{"formula": "La5InTe8", "sg": "I-4", "xc": "r2SCAN+rVV10", "number of 5d electrons per lanthanum atom in filled states": 1.9, "number of 4f electrons per lanthanum atom in filled states": 0.2, "band center ε_4f − E_VBM of occupied La states [eV]": -1.71, "number of 5s electrons per indium atom in filled states": 1.9, "band center ε_5s − E_VBM of occupied In states [eV]": -3.15, "number of 5p electrons per indium atom in filled states": 1.2}